| compound | system | theory | remark | ⁶⁹Ga isotropic hyperfine coupling constant [MHz] | principal ⁶⁹Ga hyperfine coupling constant of smallest magnitude [MHz] | principal ⁶⁹Ga hyperfine coupling constant of intermediate magnitude [MHz] | principal ⁶⁹Ga HFCC (largest in magnitude) [MHz] |
|---|---|---|---|---|---|---|---|
| amorphous In-Ga oxide (In:Ga = 1:1) | Ga atom (neighbours O at 1.79, 1.83 and 1.84 Å; nearest metal Ga at 2.75 Å; 2.03 Å from the defect) at an O vacancy holding one H (charge 0; as H on metal; the missing O was bonded to 1 In and 2 Ga; nearest metals Ga at 2.0 Å, Ga at 2.3 Å, In at 2.4 Å, In at 2.7 Å and In at 3.5 Å) | LAK on r²SCAN geometries | not checked against measurements; a learned potential made the glass; the isotropic part lacks core polarization; this form is never the stable one in HSE06 | 671 | 611 | 619 | 782 |